DFT results

## HfTaTi2Se8 (space group Cm), neutral Se interstitial, 36-atom cell
rVV10 results
density of states within about 0.4 eV of the Fermi level: 0.412 states/eV per atom